Crystal  System  Functional  Remark  Adsorption energy for molecular (undissociated) adsorption, negative if favorable [eV]
OH-terminated a-SiO2 (4.1 groups/nm²) following O–H* + Mo[N(CH3)2]4(g) → O–Mo[N(CH3)2]3* + HN(CH3)2(g)  H2 adsorbed, 1.45 nm² cell  rev-vdW-DF2//r2SCAN+rVV10  not checked against measurements; one patch of a glass that a learned potential made; the adsorbed molecule has a nearly broken bond; the slab has a lower form  -0.11